Calculated properties

BEEF-vdW predicts that Cd substituting for Pd (next to 4 Mg and 8 Pd) in MgCoPd6 (P4/mmm) (1 in 24) has a DOS within ~0.4 eV of E_F of 1.003 states/eV per atom, a spin polarization around the Fermi energy of -36.15 %, a M_tot per cell of 11.96 μB and a largest on-site spin moment of 2.026 μB.
revTPSS predicts that Mo2IrPt5 (Amm2, orthorhombic) has a computed band gap E_g of 0.00 eV.
DFT-HSE06 gives Pd5AuAl6 (P2/m) a DOS within ~0.4 eV of E_F of 0.220 states/eV per atom.
DFT-r2SCAN gives the (100) Ir3CuZn4 surface (I4/mmm, tetragonal) (d_slab = 8.4 Å) a computed band gap E_g of 0.00 eV.
AM05 predicts that elemental silver (Ag) (Cmcm, orthorhombic) has a DOS within ~0.4 eV of E_F of 0.270 states/eV per atom.
DFT-r2SCAN predicts that Lu12AsPS8 (Amm2) has a volume of 20.4 Å3/atom.
DFT-r2SCAN gives Cl on the O site (Cl_{O}) (next to 4 Mg and 2 Ni) in MgNiO2 (Pmmm, orthorhombic) (1 in every 24 substituted) a substitutional energy of 5.17 eV.
DFT-PBEsol predicts that Hf2Pt2InSb (I-42d, tetragonal) has a formation enthalpy of -0.93 eV/atom.
MACE-MPA-0 (machine-learned potential) predicts that ZrSn3O8 (Immm, orthorhombic) has a volume of 12.8 Å3/atom.
r2SCAN+rVV10 gives a neutral missing Y atom (v_{Y}) in NaYP2S6 (P-1, triclinic) (calculated in a cell of 40 atoms) a M_tot per cell of 1 μB and a largest on-site spin moment of 0.180 μB.
r2SCAN+rVV10 gives Rh on the Mg site (Rh_{Mg}) in dimagnesium carbide (Mg2C) (Fm-3m, cubic) (6.25% Rh doping) a computed occupied-unoccupied gap of 0.000 eV.
SevenNet-0 (machine-learned potential) gives BaCuCrTeS2 (P2_1/m, monoclinic) a bulk elastic modulus of 48 GPa.
r2SCAN-L gives In on the Ge site (In_{Ge}) (6-fold site) in post-titanite CaGe2O5 (1 in every 8 substituted) a M_tot per cell of 1 μB and a largest on-site spin moment of 0.188 μB.
DFT-PBEsol gives the (010) CsVSSe2 surface (P-1, triclinic) (d_slab = 6.6 Å) an IP of 3.95 eV.
DFT-r2SCAN predicts that famatinite Cu3SbS4 has a DOS within ~0.4 eV of E_F of 0.234 states/eV per atom.
DFT (LDA) gives the (110) NbAu4Ag surface (P4/mmm, tetragonal) (d_slab = 6.1 Å) a DOS within ~0.2 eV of E_F of 0.622 states/eV per atom.